Ru2MnGa in P4/mmm by r2SCAN → absorption of a small sphere in water (400 to 700 nm) 11 μm²/μm³, absorption of a small sphere in water (700 to 1350 nm) 4.8 μm²/μm³
SrIr in P6_3/mmc by r2SCAN+rVV10 → absorption of a small sphere in water (400 to 700 nm) 18 μm²/μm³, absorption of a small sphere in water (700 to 1350 nm) 11 μm²/μm³
Hf2V3Mo in R-3m by r2SCAN → absorption of a small sphere in water (400 to 700 nm) 9.7 μm²/μm³, absorption of a small sphere in water (700 to 1350 nm) 3.8 μm²/μm³
Pd6Au5Sn in Immm by r2SCAN → absorption of a small sphere in water (400 to 700 nm) 21 μm²/μm³, absorption of a small sphere in water (700 to 1350 nm) 4.7 μm²/μm³